RbTh2Sb3 in #164 | r²SCAN+rVV10 | calculated density: 6.80 g/cm^3 | decomposition energy ΔEd (compound minus competing phases): 45 meV/atom | crystal binding energy relative to isolated atoms: 4.59 eV atom⁻¹
AgC2O2 in #14, Cd(Ag) | the study of a defect in HSE06 (on r²SCAN+rVV10's structures) | EA − E_VBM of the defect (HSE06): 2.55 eV | deepest defect transition level measured from the nearer of the VBM and CBM (HSE06): 0.23 eV | EC − ED of the dopant (HSE06): 0.23 eV
IrPt4Cu9Ga2 in #65 | r²SCAN+rVV10 | ΔEf: -0.21 eV atom⁻¹
Y3O4 in #164 | r²SCAN+rVV10 (remark: the magnetic order is undecided) | magnetic moment: 0.14 μB/atom